[r²SCAN] Pt7PdGe2Si6 [Pm], neutral Pt vacancy (site 4 of 7), 32-atom cell, from the pure elements: formation energy = 2.10 eV